{"compound": "Fe6Al2GaB6", "space_group": "C2/m, monoclinic", "method": "PBEsol+DMFT", "largest paramagnetic-state d-shell local moment at long times [μB]": 0.758, "largest instantaneous d-electron local moment [μB]": 1.812, "quasiparticle mass enhancement": 2.225}
{"compound": "PbSn2HgTe4", "space_group": "P2/m, monoclinic", "method": "r2SCAN", "density of states N(E) averaged over approximately EF ± 0.4 eV [states/eV per atom]": 0.332}
{"compound": "Au4In2SnSb", "space_group": "I4/mmm, tetragonal", "system": "substitutional Pb impurity at the Sn site, substitution level 1/4", "method": "r²SCAN+SOC", "density of states N(E) averaged over approximately EF ± 0.4 eV [states/eV per atom]": 0.394}
{"compound": "Mn3C2", "space_group": "R-3c", "method": "PBEsol", "average volume per atom [Å³/atom]": 9.0}
{"compound": "ZrTa2Ge6", "space_group": "C222, orthorhombic", "method": "optB86b-vdW", "remark": "doubtful: it includes the strain energy of another functional's geometry", "ΔE_mix vs. P6222 ZrGe2 and P6222 TaGe2 [meV atom⁻¹]": -14.59}
{"compound": "HfGa2-type TiAl2", "system": "substitutional Mg impurity at the Al site (next to 8 Al and 4 Ti), substitution level 1/16", "method": "r2SCAN", "cell length a [Å]": 3.965, "unit cell dimension c [Å]": 24.28, "mean dopant–neighbour distance over the 12 closest atoms [Å]": 2.835, "volumetric strain based on volume per atom [%]": 1.280}
{"compound": "RuCo2Ni", "space_group": "P-6m2, hexagonal", "system": "substitutional Fe impurity at the Ru site, substitution level 1/9", "method": "N12", "density of states N(E) averaged over approximately EF ± 0.4 eV [states/eV per atom]": 1.394, "DOS spin polarization near EF [%]": -29.54, "largest atomic spin magnetic moment [μB]": 2.092}
{"compound": "MoCo3", "space_group": "I4/mmm, tetragonal", "method": "PBEsol+DMFT", "largest paramagnetic-state d-shell local moment at long times [μB]": 0.509, "largest instantaneous d-electron local moment [μB]": 1.765}
{"compound": "Zr2AuAg", "space_group": "I4/mmm", "system": "(100) surface, 10.6 Å film", "method": "PBEsol", "work function Φ [eV]": 3.86}
{"compound": "Ca2VO4", "system": "(010) film, about 14 Å thick (on the ordered crystal's own axes), with Sr for the outermost Ca", "method": "r2SCAN", "conduction band minimum below the vacuum level [eV]": 0.89}
{"compound": "AuPO4", "space_group": "C2/c, monoclinic", "system": "substitutional Sn impurity at the Au site, substitution level 1/6", "method": "LDA", "remark": "doubtful", "calculated widest band gap in the vicinity of the Fermi level [eV]": 0.737}
{"compound": "Al2Se3", "space_group": "P3m1, trigonal", "system": "isolated sheet, 2 monolayers", "method": "sX-LDA", "remark": "doubtful", "conduction band minimum below the vacuum level [eV]": 7.10}
{"compound": "Ti4NiAgAl6", "space_group": "Imm2", "system": "neutral Ni-on-Al antisite (site 4 of 6), 24-atom cell", "method": "r²SCAN+rVV10", "density of states N(E) averaged over approximately EF ± 0.4 eV [states/eV per atom]": 0.698}
{"compound": "cotunnite HfO2", "system": "substitutional Cu impurity at the Hf site, 12.5% Cu doping", "method": "r2SCAN", "net spin magnetisation per cell [μB]": 1, "largest atomic spin magnetic moment [μB]": 0.393}
{"compound": "Pu2ZnGa3", "space_group": "R-3m, rhombohedral", "method": "LDA", "remark": "doubtful: it includes the strain energy of another functional's geometry", "E_form [eV/atom]": -0.42}
{"compound": "Hf2S3", "space_group": "C2/m", "method": "PBEsol", "average volume per atom [Å³/atom]": 19.1}
{"compound": "MgYPt2 (110) surface", "space_group": "Fm-3m, cubic", "system": "7.0 Å thick film", "method": "HSE06", "remark": "doubtful", "work function Φ [eV]": 3.66}
{"compound": "MgScNi", "space_group": "P4/mmm, tetragonal", "method": "HSE06", "density of states N(E) averaged over approximately EF ± 0.2 eV [states/eV per atom]": 0.493}
{"compound": "CaGeSeO6 (11-20) surface", "space_group": "P312, trigonal", "system": "7.3 Å thick film", "method": "LDA", "conduction band minimum below the vacuum level [eV]": 5.12}
{"compound": "Cs2TlMnCl6", "system": "(110) thin film, ≈8-Å-thick layer with the outermost Cl substituted by I, indices in the ordered crystal's lattice basis", "method": "PBEsol+DMFT", "largest paramagnetic-state d-shell local moment at long times [μB]": 4.489, "largest instantaneous d-electron local moment [μB]": 4.555}
{"compound": "Ti2GaC", "space_group": "R-3m, rhombohedral", "system": "neutral Ti-on-Ga antisite defect, supercell of 28 atoms", "method": "r2SCAN", "mean outward relaxation of the nearest neighbours around the defect [Å]": -0.051, "largest displacement of a host atom [Å]": 0.135}
{"compound": "Cd3Se2Te", "space_group": "I-4m2, tetragonal", "system": "neutral Te-on-Se antisite defect, supercell size: 30 atoms, reference: pure elements", "method": "r2SCAN", "E_form [eV]": 0.42}
{"compound": "Ta5Sb4 (001) surface", "space_group": "I4/m, tetragonal", "system": "7.0 Å thick film", "method": "HISS", "work function Φ [eV]": 4.64}
{"compound": "Ir3Co4Pt", "space_group": "P4mm, tetragonal", "method": "PBEsol", "cell length a [Å]": 2.643, "unit cell dimension c [Å]": 14.22}